Computed values

| Formula | Symmetry | System | Functional | Remark | Result |
|---|---|---|---|---|---|
| wurtzite GaN | P63mc | interstitial Ni, charge 0 | r2SCAN | such values missed their lab check | initial-state N 1s BE shift vs. pristine bulk (one atom, 3.3 Å from defect center) 0.20 eV; initial-state N 1s core-level binding-energy shift relative to the perfect crystal (single atom 3.5 Å from the defect center, lower value of the 2 inequivalent sites at that distance) 0.07 eV; initial-state ΔEB(N 1s) w.r.t. perfect crystal (one atom at r = 3.5 Å from defect center, higher-valued of 2 site types at this r) 0.20 eV |
| monoclinic HfO2 | P21/c | interstitial H next to interstitial O, net spin 1 μB at charge -2 and 0 μB at charge -3, in a metastable form at charge -3 | HISS | one charge is never the lowest (negative U); the pair isn't bound at some charges; one vibration describes it poorly; such values missed their lab check | Huang–Rhys factor in charge state -2, starting from the geometry of charge state -3 49; effective harmonic phonon energy of the q = -2 potential energy curve in the -2/-3 configuration coordinate diagram 58 meV; effective harmonic phonon energy of the q = -3 potential energy curve in the -2/-3 configuration coordinate diagram 37 meV |